According to r2SCAN, the manganese aluminum germanide(013) surface [Pnma, No. 62] (outermost layer MnAlGe, subsurface MnAlGe) has an isotropic surface stress f (tensile positive) of 1.7 N/m.

According to r2SCAN, the GeRhZr(101) surface [Pnma, No. 62] (outermost layer Ge, subsurface Zr) has an isotropic surface stress f (tensile positive) of 1.1 N/m.

At the r2SCAN+rVV10 level, the As2Mg2Sr(10-12) surface [P-3m1, No. 164] (outermost layer half a layer of Sr, subsurface Mg) shows an isotropic surface stress f (tensile positive) of 0.2 N/m.

At the r2SCAN level, the Ga3Ti5(10-11) surface [P6_3/mcm, No. 193] (outermost layer Ga, subsurface Ti and Ti) shows an isotropic surface stress f (tensile positive) of 0.5 N/m.